SnCuLu [P6$_{3}$mc], +0.8% (10-10) biaxial strain / r²SCAN / density of states within about 0.2 eV of the Fermi level 0.129 states/eV per atom / energy relative to the unstrained cell 1.045 meV/atom / mean in-plane stress, positive in tension 1.311 GPa
NiRhCo2 [P3m1], on the lattice of RuRhCo2 / revTPSS / density of states within about 0.2 eV of the Fermi level 1.026 states/eV per atom / mean Fermi velocity 3.048 10⁵ m/s / spin polarisation near the Fermi level -52.62 % / largest spin moment on one atom 1.812 μB
ZrTi2N3 [Immm] / r²SCAN / density of states within about 0.2 eV of the Fermi level 0.413 states/eV per atom
SnInAu$_{2}$Sb$_{2}$ [R3m] / r2SCAN+rVV10 / density of states within about 0.2 eV of the Fermi level 0.415 states/eV per atom
Mo$_{5}$Nb [Cmmm], +2% (001) biaxial strain / GGA-PBEsol / density of states within about 0.2 eV of the Fermi level 0.542 states/eV per atom / energy relative to the unstrained cell 15.00 meV/atom / mean in-plane stress, positive in tension 7.599 GPa
Co$_{2}$IrNb [P4/mmm] / MS2 / density of states within about 0.2 eV of the Fermi level 0.518 states/eV per atom / mean Fermi velocity 3.836 10⁵ m/s
CoNiSi4 [P4/mmm], at 6 GPa / GGA-PBE / density of states within about 0.2 eV of the Fermi level 0.183 states/eV per atom
WTiN$_{2}$ [P4/mmm] / GGA-PBE / density of states within about 0.2 eV of the Fermi level 0.530 states/eV per atom / mean Fermi velocity 6.203 10⁵ m/s
Mo$_{2}$W [P-3m1], uniaxial [0001] strain of +1.2% / GGA-PBEsol / density of states within about 0.2 eV of the Fermi level 0.552 states/eV per atom / mean Fermi velocity 7.673 10⁵ m/s / energy relative to the unstrained cell 1.932 meV/atom / uniaxial stress, positive in tension 3.484 GPa
A15 IrTi$_{3}$ [Pm-3n] / r²SCAN / density of states within about 0.2 eV of the Fermi level 1.252 states/eV per atom
TaNb$_{2}$HfSi$_{4}$ [Pmm2] / SCAN / density of states within about 0.2 eV of the Fermi level 0.416 states/eV per atom
AlBP$_{2}$ [P-3m1] / PBE+D3(BJ) / density of states within about 0.2 eV of the Fermi level 0.300 states/eV per atom
InB$_{2}$N$_{2}$Sb [P3m1], under an applied pressure of 1.5 GPa / rev-vdW-DF2 / density of states within about 0.2 eV of the Fermi level 0.129 states/eV per atom
Ni$_{4}$GeSi$_{3}$ [R3], -3% (0001) biaxial strain / GGA-PBE / density of states within about 0.2 eV of the Fermi level 0.451 states/eV per atom / energy relative to the unstrained cell 17.14 meV/atom / mean in-plane stress, positive in tension -7.389 GPa
NiFe [P4/mmm], cell parameters taken from FePd / LDA (VWN) / density of states within about 0.2 eV of the Fermi level 0.862 states/eV per atom / spin polarisation near the Fermi level -55.61 % / largest spin moment on one atom 2.788 μB [observed: unstrained Fe0.5Ni0.5 (alloy, Fm-3m): ordered moment 2.6 μB (for Fe, neutron diffraction and magnetometry)]
In2B3As5 [Fmm2], at 0.5 GPa / LDA / density of states within about 0.2 eV of the Fermi level 0.353 states/eV per atom
α-Ga, -2.4% [010] uniaxial strain, lateral dimensions fixed / r²SCAN / density of states within about 0.2 eV of the Fermi level 0.202 states/eV per atom
Sn$_{2}$ZrAg$_{2}$Sr [R3m], biaxially strained by +1.6% in the (0001) plane, cell otherwise fixed / AM05 / density of states within about 0.2 eV of the Fermi level 0.202 states/eV per atom / energy relative to the unstrained cell 6.585 meV/atom / mean in-plane stress, positive in tension 2.466 GPa
CSi$_{3}$ [C2/m] / SCAN / density of states within about 0.2 eV of the Fermi level 0.070 states/eV per atom
antiperovskite Cr3GaN [Pm-3m], -3.6% biaxial strain in the (001) plane / GGA-PBE / density of states within about 0.2 eV of the Fermi level 0.964 states/eV per atom / energy relative to the unstrained cell 54.85 meV/atom / mean in-plane stress, positive in tension -23.30 GPa
GaBNP [P3m1], at 1.5 GPa / rev-vdW-DF2 / density of states within about 0.2 eV of the Fermi level 0.151 states/eV per atom / mean Fermi velocity 12.04 10⁵ m/s
NiIrTi$_{2}$Si$_{4}$ [Pm] / r2SCAN+rVV10 / density of states within about 0.2 eV of the Fermi level 0.425 states/eV per atom
TaHf$_{2}$S$_{3}$Se$_{3}$ [P3m1] / PBE+rVV10L / density of states within about 0.2 eV of the Fermi level 0.293 states/eV per atom
MoTiTe$_{4}$ [P-6m2] / rev-vdW-DF2 / density of states within about 0.2 eV of the Fermi level 0.324 states/eV per atom
tetragonal Nb$_{4}$N$_{3}$, +3% (001) biaxial strain / r²SCAN / density of states within about 0.2 eV of the Fermi level 0.394 states/eV per atom
MoCrO$_{6}$ [P4/mmm], under an applied pressure of 5 GPa / GGA-PBE / density of states within about 0.2 eV of the Fermi level 0.416 states/eV per atom / spin polarisation near the Fermi level -36.03 % / largest spin moment on one atom 0.290 μB
SnZrTe$_{4}$ [P-3m1] / LDA / density of states within about 0.2 eV of the Fermi level 0.367 states/eV per atom
Ti$_{5}$NbC$_{2}$N$_{2}$ [C2], +2% (001) biaxial strain / SCAN / density of states within about 0.2 eV of the Fermi level 0.599 states/eV per atom
HfTiGe$_{2}$Si$_{2}$ [C2], cell parameters taken from TiTaGe$_{2}$Si$_{2}$ / r²SCAN / density of states within about 0.2 eV of the Fermi level 0.310 states/eV per atom
InRuZrMg [F-43m] / GGA-PBE / density of states within about 0.2 eV of the Fermi level 0.699 states/eV per atom / mean Fermi velocity 3.794 10⁵ m/s
WNbTaSi$_{6}$ [P2] / GGA-PBE / density of states within about 0.2 eV of the Fermi level 0.297 states/eV per atom
AgAsO$_{2}$ [P4mm], under an applied pressure of 1.5 GPa / r²SCAN (remark: doubtful) / density of states within about 0.2 eV of the Fermi level 0.036 states/eV per atom